Within r²SCAN+rVV10, a shorted capacitor of wurtzite AlN (0001) between B-ended TiB2(0001) electrodes (8 cation planes thick, AlB2-type TiB2 strained to fit the film, abrupt single-domain model, planes counted from the interface that the polarization points away from) (remark: not checked against measurements) is found to have an out-of-plane polar cation-anion offset in cation plane 7 of 0.60 Å and an out-of-plane polar cation-anion offset in cation plane 8 of 0.62 Å.

Within rev-vdW-DF2//r²SCAN+rVV10, the reaction F* + SiF3* → SiF4 (ligand's removal by a reducing agent's fragment; following SiF4 → SiF3* + F*; the grafted Si is bonded to three Ru of the surface) on bare Ru(0001) (1.01 nm² cell) (remark: not checked against measurements; a higher saddle may lie on the way) is found to have an overall barrier (largest rise from any state to a later one, desorption included) of 0.28 eV.